DFT results

[DFT (PBEsol)] BV (Pnma): resistivity ρ at 300 K = 10.7 micro-ohm cm [experimental value: BV (Cmcm): resistivity = 35 μΩ cm (293 K)]